Y2GeSiO7 (Cm, #8) (-1.5% uniaxial strain parallel to [001]) was studied in GGA-PBE, where its total energy per atom referenced to zero strain equals 1.131 meV per atom and its applied uniaxial stress (σ > 0 for tension) equals -1.597 GPa.